{"formula": "NaAgHgGeSSe3", "sg": "P1", "case": "-2% biaxial strain parallel to (010)", "xc": "DFT (r2SCAN)", "strain energy per atom [meV/atom]": 1.842, "half-trace of the in-plane stress tensor (compression negative) [GPa]": -0.520}
{"formula": "Cs2RbRhCl6", "sg": "Fm-3m", "case": "+4.5% shear, axes [110] and [001]", "xc": "WC", "strain energy per atom [meV/atom]": 0.365, "stress in shear [GPa]": 0.090}
{"formula": "YHBr2", "sg": "P63/mmc", "case": "-2.4% biaxial strain parallel to (0001)", "xc": "r2SCAN+D3(BJ)", "strain energy per atom [meV/atom]": 10.49, "half-trace of the in-plane stress tensor (compression negative) [GPa]": -3.310}
{"formula": "Cd3HgSTe3", "sg": "P3m1", "case": "-1.5% uniaxial strain along [11-20], other dimensions held", "xc": "DFT (r2SCAN)", "strain energy per atom [meV/atom]": 1.454, "tension-positive uniaxial stress [GPa]": -0.959}
{"formula": "Ruddlesden–Popper Sr4Ti3O10", "case": "-1% biaxial strain parallel to (001)", "xc": "TM", "strain energy per atom [meV/atom]": 3.100, "half-trace of the in-plane stress tensor (compression negative) [GPa]": -3.664}
{"formula": "CdCuOS", "sg": "P4/nmm", "case": "biaxially strained by +1.5% in the (100) plane, cell otherwise fixed", "xc": "SevenNet-0 (machine-learned potential)", "strain energy per atom [meV/atom]": 3.566, "half-trace of the in-plane stress tensor (compression negative) [GPa]": 2.321}
{"formula": "TaPtGa", "sg": "F-43m", "case": "+2% uniaxial strain along [110]", "xc": "DFT (PBEsol)", "strain energy per atom [meV/atom]": 4.521, "tension-positive uniaxial stress [GPa]": 4.336}
{"formula": "Al2PAs", "sg": "R3m", "case": "+1.5% biaxial strain in the (0001) plane", "xc": "SCAN", "strain energy per atom [meV/atom]": 5.515, "half-trace of the in-plane stress tensor (compression negative) [GPa]": 2.695}
{"formula": "Sc2InN3", "sg": "I4/mmm", "case": "+0.75% biaxial strain parallel to (001)", "xc": "PET-MAD-S 1.6 (machine-learned potential)", "strain energy per atom [meV/atom]": 1.455, "half-trace of the in-plane stress tensor (compression negative) [GPa]": 2.592}
{"formula": "InSbS3", "sg": "C2/m", "case": "+0.5% biaxial strain parallel to (100)", "xc": "DFT (LDA)", "strain energy per atom [meV/atom]": 0.388, "half-trace of the in-plane stress tensor (compression negative) [GPa]": 0.533}
{"formula": "Be2Al2Si2P5N", "sg": "P1", "case": "uniaxially strained by -1.2% along [100]", "xc": "DFT (PBEsol)", "strain energy per atom [meV/atom]": 1.200, "tension-positive uniaxial stress [GPa]": -2.029}
{"formula": "Sr2Ru2NiIrAs4", "sg": "C222", "case": "biaxially strained by -3.6% in the (010) plane, cell otherwise fixed", "xc": "PET-OMat-S (machine-learned potential)", "strain energy per atom [meV/atom]": 37.00, "half-trace of the in-plane stress tensor (compression negative) [GPa]": -9.051}
{"formula": "Sr4SbTe2Cl", "sg": "I4/mmm", "case": "+1.2% biaxial strain parallel to (100)", "xc": "SevenNet-0+D3(BJ) (machine-learned potential)", "strain energy per atom [meV/atom]": 2.254, "half-trace of the in-plane stress tensor (compression negative) [GPa]": 0.827}
{"formula": "TaNO", "sg": "C2/m", "case": "-2.4% biaxial strain in the (100) plane", "xc": "r2SCAN+SOC", "strain energy per atom [meV/atom]": 17.89, "half-trace of the in-plane stress tensor (compression negative) [GPa]": -8.833}
{"formula": "Cd2Hg2ZnSe5", "sg": "Cm", "case": "-0.75% biaxial strain parallel to (001)", "xc": "PET-OMAD-S (machine-learned potential)", "strain energy per atom [meV/atom]": 0.554, "half-trace of the in-plane stress tensor (compression negative) [GPa]": -0.439}
{"formula": "BaMgZnGa2", "sg": "I-4m2", "case": "uniaxially strained by -1% along [110]", "xc": "MACE-MPA-0 (machine-learned potential)", "strain energy per atom [meV/atom]": 0.377, "tension-positive uniaxial stress [GPa]": -0.487}